{"compound": "Ba4SiP4", "space_group": "P-43n, No. 218", "method": "HSE", "−ΔE_rxn with H2O(s) [eV per molecule]": 1.46}
{"compound": "tetragonal LaVO4", "space_group": "I41/amd", "method": "r²SCAN", "−ΔE_rxn with H2O(s) [eV per molecule]": 0.00, "mass of H₂O taken up from ice in the first step relative to the material's initial mass [%]": 0.00}
{"compound": "CaFe2O4-type strontium yttrium oxide", "method": "r²SCAN", "−ΔE_rxn with H2O(s) [eV per molecule]": 0.71, "mass of H₂O taken up from ice in the first step relative to the material's initial mass [%]": 5.5}
{"compound": "orthorhombic perovskite lanthanum chromite", "method": "r2SCAN+U", "−ΔE_rxn with H2O(s) [eV per molecule]": 0.08}